DFT results

tetragonal perovskite PbVO3 was studied in r²SCAN+rVV10, where its bulk modulus equals 73 GPa.

Within r2SCAN meta-GGA, MoNi (P21/m) (no spin) is found to have a bulk modulus of 258 GPa.